neutral N atom interacting with a neutral Ar atom in vacuum, lowest-energy state found, with respect to the isolated atoms by scalar-relativistic Hartree-Fock (remark: not checked against measurements) → interaction energy (0.8 Å apart) 77.92 eV, interaction energy (0.9 Å apart) 46.44 eV, interaction energy (1 Å apart) 28.65 eV, interaction energy (1.1 Å apart) 18.60 eV, interaction energy (1.2 Å apart) 12.88 eV, interaction energy (1.3 Å apart) 9.598 eV
neutral B atom interacting with a neutral Hg atom in vacuum, lowest-energy state found, with respect to the isolated atoms by scalar-relativistic MP2 (remark: not checked against measurements) → interaction energy (1.1 Å apart) 32.25 eV, interaction energy (1.2 Å apart) 20.58 eV, interaction energy (1.3 Å apart) 13.08 eV, interaction energy (1.4 Å apart) 8.282 eV, interaction energy (1.5 Å apart) 5.036 eV, interaction energy (1.6 Å apart) 2.937 eV
neutral Ca atom interacting with a neutral Sn atom in vacuum, lowest-energy state found, with respect to the isolated atoms by scalar-relativistic Hartree-Fock (remark: not checked against measurements) → interaction energy (1.2 Å apart) 81.22 eV, interaction energy (1.3 Å apart) 56.90 eV, interaction energy (1.4 Å apart) 40.03 eV, interaction energy (1.5 Å apart) 28.43 eV, interaction energy (1.6 Å apart) 20.49 eV, interaction energy (1.8 Å apart) 10.96 eV
neutral Se atom interacting with a neutral Tl atom in vacuum, lowest-energy state found, with respect to the isolated atoms by scalar-relativistic r2SCAN (remark: not checked against measurements) → interaction energy (0.35 Å apart) 9449.4 eV, interaction energy (0.4 Å apart) 6525.6 eV, interaction energy (0.45 Å apart) 4609.4 eV, interaction energy (0.5 Å apart) 3283.1 eV, interaction energy (0.6 Å apart) 1751.4 eV, interaction energy (0.7 Å apart) 1012.1 eV
an isolated pair of neutral B and Na atoms, lowest electronic state found, relative to the separate atoms by scalar-relativistic r2SCAN (remark: not checked against measurements) → interaction energy (2 Å apart) -0.411 eV, interaction energy (2.2 Å apart) -0.915 eV
neutral Se atom interacting with a neutral Ag atom in vacuum, lowest-energy state found, with respect to the isolated atoms by scalar-relativistic MP2 (remark: not checked against measurements) → interaction energy (1 Å apart) 177.3 eV, interaction energy (1.1 Å apart) 109.1 eV, interaction energy (1.2 Å apart) 67.58 eV, interaction energy (1.3 Å apart) 41.96 eV, interaction energy (1.4 Å apart) 25.86 eV, interaction energy (1.5 Å apart) 15.56 eV
neutral Ar atom interacting with a neutral Lu atom in vacuum, lowest-energy state found, with respect to the isolated atoms by scalar-relativistic Hartree-Fock (remark: not checked against measurements) → interaction energy (3.5 Å apart) 0.148 eV
neutral Mg atom interacting with a neutral Sc atom in vacuum, lowest-energy state found, with respect to the isolated atoms by scalar-relativistic CCSD(T) (remark: not checked against measurements) → interaction energy (0.15 Å apart) 9026.0 eV, interaction energy (0.2 Å apart) 5182.6 eV, interaction energy (0.25 Å apart) 3250.0 eV, interaction energy (0.3 Å apart) 2200.8 eV, interaction energy (0.35 Å apart) 1580.7 eV, interaction energy (0.4 Å apart) 1134.7 eV
an isolated pair of neutral Mg and Ti atoms, lowest electronic state found, relative to the separate atoms by scalar-relativistic MP2 (remark: not checked against measurements) → interaction energy (1.6 Å apart) 7.502 eV, interaction energy (1.8 Å apart) 4.435 eV, interaction energy (2 Å apart) 2.610 eV, interaction energy (2.2 Å apart) 1.478 eV, interaction energy (2.4 Å apart) 0.840 eV, interaction energy (2.6 Å apart) 0.439 eV
neutral In atom interacting with a neutral Re atom in vacuum, lowest-energy state found, with respect to the isolated atoms by scalar-relativistic MP2 (remark: not checked against measurements) → interaction energy (1 Å apart) 281.6 eV
neutral Hf atom interacting with a neutral Ta atom in vacuum, lowest-energy state found, with respect to the isolated atoms by scalar-relativistic r2SCAN (remark: not checked against measurements) → interaction energy (0.9 Å apart) 431.9 eV, interaction energy (1 Å apart) 254.6 eV
neutral Ru atom interacting with a neutral I atom in vacuum, lowest-energy state found, with respect to the isolated atoms by scalar-relativistic ωB97M-V (remark: not checked against measurements) → interaction energy (2.4 Å apart) -2.886 eV
an isolated pair of neutral Sc and Sr atoms, lowest electronic state found, relative to the separate atoms by scalar-relativistic MP2 (remark: not checked against measurements) → interaction energy (0.9 Å apart) 207.1 eV, interaction energy (1 Å apart) 136.2 eV, interaction energy (1.1 Å apart) 91.88 eV, interaction energy (1.2 Å apart) 62.79 eV, interaction energy (1.3 Å apart) 43.14 eV, interaction energy (1.4 Å apart) 29.89 eV
neutral Cl atom interacting with a neutral Y atom in vacuum, lowest-energy state found, with respect to the isolated atoms by scalar-relativistic LDA (remark: not checked against measurements) → interaction energy (0.5 Å apart) 1241.7 eV, interaction energy (0.6 Å apart) 710.0 eV, interaction energy (0.7 Å apart) 442.3 eV, interaction energy (0.8 Å apart) 287.9 eV, interaction energy (0.9 Å apart) 188.5 eV, interaction energy (1 Å apart) 122.9 eV
neutral Cl atom interacting with a neutral Fe atom in vacuum, lowest-energy state found, with respect to the isolated atoms by scalar-relativistic CCSD(T) (remark: not checked against measurements; less sure, as one determinant describes the pair poorly) → interaction energy (1.6 Å apart) 0.979 eV, interaction energy (1.8 Å apart) -1.970 eV
an isolated pair of neutral Se and Pb atoms, lowest electronic state found, relative to the separate atoms by scalar-relativistic CCSD(T) (remark: not checked against measurements; lacks spin-orbit coupling, which matters here) → interaction energy (1.1 Å apart) 151.8 eV, interaction energy (1.2 Å apart) 97.31 eV, interaction energy (1.3 Å apart) 62.80 eV, interaction energy (1.4 Å apart) 40.30 eV, interaction energy (1.5 Å apart) 25.28 eV, interaction energy (1.6 Å apart) 15.11 eV
neutral Ba atom interacting with a neutral Bi atom in vacuum, lowest-energy state found, with respect to the isolated atoms by scalar-relativistic ωB97M-V (remark: not checked against measurements) → interaction energy (0.9 Å apart) 628.0 eV, interaction energy (1 Å apart) 404.1 eV, interaction energy (1.1 Å apart) 266.7 eV
neutral C atom interacting with a neutral I atom in vacuum, lowest-energy state found, with respect to the isolated atoms by scalar-relativistic MP2 (remark: not checked against measurements) → interaction energy (0.2 Å apart) 6052.8 eV, interaction energy (0.25 Å apart) 3760.2 eV, interaction energy (0.3 Å apart) 2476.1 eV, interaction energy (0.35 Å apart) 1723.4 eV, interaction energy (0.4 Å apart) 1250.7 eV, interaction energy (0.45 Å apart) 928.0 eV
an isolated pair of neutral I and Ba atoms, lowest electronic state found, relative to the separate atoms by scalar-relativistic MP2 (remark: not checked against measurements) → interaction energy (1 Å apart) 352.0 eV, interaction energy (1.1 Å apart) 241.6 eV, interaction energy (1.2 Å apart) 170.1 eV, interaction energy (1.3 Å apart) 121.5 eV, interaction energy (1.4 Å apart) 87.10 eV, interaction energy (1.5 Å apart) 62.75 eV
homonuclear pair of neutral xenon atoms in isolation, lowest-energy state found, with respect to the isolated atoms by scalar-relativistic CCSD(T) (remark: the same calculation in r2SCAN missed its lab check on noble gases' repulsion below 80 eV) → interaction energy (3.75 Å apart) 0.064 eV, interaction energy (4 Å apart) 0.010 eV
an isolated pair of neutral Ge and Ag atoms, lowest electronic state found, relative to the separate atoms by scalar-relativistic Hartree-Fock (remark: not checked against measurements) → interaction energy (0.7 Å apart) 699.6 eV, interaction energy (0.8 Å apart) 432.5 eV, interaction energy (0.9 Å apart) 274.3 eV, interaction energy (1 Å apart) 173.5 eV, interaction energy (1.1 Å apart) 107.4 eV, interaction energy (1.2 Å apart) 66.92 eV
neutral Si atom interacting with a neutral Au atom in vacuum, lowest-energy state found, with respect to the isolated atoms by scalar-relativistic ωB97M-V (remark: not checked against measurements) → interaction energy (0.6 Å apart) 884.6 eV, interaction energy (0.7 Å apart) 526.1 eV, interaction energy (0.8 Å apart) 325.9 eV, interaction energy (0.9 Å apart) 203.7 eV, interaction energy (1 Å apart) 126.4 eV, interaction energy (1.1 Å apart) 78.81 eV
an isolated pair of neutral Ca and Rb atoms, lowest electronic state found, relative to the separate atoms by scalar-relativistic PBE0 (remark: not checked against measurements) → interaction energy (2 Å apart) 6.105 eV, interaction energy (2.2 Å apart) 3.746 eV, interaction energy (2.4 Å apart) 2.460 eV, interaction energy (2.6 Å apart) 1.692 eV, interaction energy (2.8 Å apart) 1.183 eV, interaction energy (3 Å apart) 0.833 eV
neutral Rb atom interacting with a neutral Cs atom in vacuum, lowest-energy state found, with respect to the isolated atoms by scalar-relativistic r2SCAN (remark: not checked against measurements) → interaction energy (0.35 Å apart) 7987.9 eV, interaction energy (0.4 Å apart) 5477.7 eV, interaction energy (0.45 Å apart) 3902.7 eV, interaction energy (0.5 Å apart) 2889.9 eV, interaction energy (0.6 Å apart) 1690.0 eV, interaction energy (0.7 Å apart) 1009.4 eV
an isolated pair of neutral Hg and Bi atoms, lowest electronic state found, relative to the separate atoms by scalar-relativistic LDA (remark: not checked against measurements; lacks spin-orbit coupling, which matters here) → interaction energy (2 Å apart) 4.840 eV, interaction energy (2.2 Å apart) 1.528 eV, interaction energy (2.4 Å apart) 0.277 eV, interaction energy (2.6 Å apart) -0.124 eV, interaction energy (2.8 Å apart) -0.363 eV, interaction energy (3 Å apart) -0.408 eV
an isolated pair of neutral Co and Rb atoms, lowest electronic state found, relative to the separate atoms by scalar-relativistic r2SCAN (remark: not checked against measurements) → interaction energy (0.6 Å apart) 905.2 eV, interaction energy (0.7 Å apart) 528.4 eV, interaction energy (0.8 Å apart) 299.9 eV
an isolated pair of neutral P and K atoms, lowest electronic state found, relative to the separate atoms by scalar-relativistic CCSD(T) (remark: not checked against measurements) → interaction energy (2 Å apart) 2.075 eV, interaction energy (2.2 Å apart) 0.753 eV, interaction energy (2.4 Å apart) -0.188 eV, interaction energy (2.6 Å apart) -0.687 eV
neutral S atom interacting with a neutral Y atom in vacuum, lowest-energy state found, with respect to the isolated atoms by scalar-relativistic ωB97M-V (remark: not checked against measurements) → interaction energy (0.5 Å apart) 1203.7 eV, interaction energy (0.6 Å apart) 684.4 eV, interaction energy (0.7 Å apart) 425.9 eV, interaction energy (0.8 Å apart) 278.8 eV, interaction energy (0.9 Å apart) 184.2 eV, interaction energy (1 Å apart) 120.7 eV
an isolated pair of neutral B and Xe atoms, lowest electronic state found, relative to the separate atoms by scalar-relativistic PBE0 (remark: not checked against measurements) → interaction energy (1 Å apart) 67.32 eV, interaction energy (1.1 Å apart) 46.03 eV, interaction energy (1.2 Å apart) 31.20 eV, interaction energy (1.3 Å apart) 21.01 eV, interaction energy (1.4 Å apart) 14.15 eV, interaction energy (1.5 Å apart) 9.597 eV
neutral Li atom interacting with a neutral Na atom in vacuum, lowest-energy state found, with respect to the isolated atoms by scalar-relativistic Hartree-Fock (remark: not checked against measurements) → interaction energy (0.05 Å apart) 6911.4 eV, interaction energy (0.07 Å apart) 4446.7 eV, interaction energy (0.1 Å apart) 2686.7 eV, interaction energy (0.125 Å apart) 1903.9 eV, interaction energy (0.15 Å apart) 1404.9 eV, interaction energy (0.2 Å apart) 830.6 eV
an isolated pair of neutral Cs and Pb atoms, lowest electronic state found, relative to the separate atoms by scalar-relativistic Hartree-Fock (remark: not checked against measurements; lacks spin-orbit coupling, which matters here) → interaction energy (1.2 Å apart) 177.3 eV, interaction energy (1.3 Å apart) 121.8 eV, interaction energy (1.4 Å apart) 85.34 eV, interaction energy (1.5 Å apart) 60.71 eV, interaction energy (1.6 Å apart) 43.66 eV, interaction energy (1.8 Å apart) 23.09 eV
neutral Ne atom interacting with a neutral Fe atom in vacuum, lowest-energy state found, with respect to the isolated atoms by scalar-relativistic r2SCAN (remark: not checked against measurements) → interaction energy (1.6 Å apart) 2.563 eV, interaction energy (1.8 Å apart) 1.070 eV, interaction energy (2 Å apart) 0.497 eV, interaction energy (2.2 Å apart) 0.256 eV, interaction energy (2.4 Å apart) 0.142 eV, interaction energy (2.6 Å apart) 0.080 eV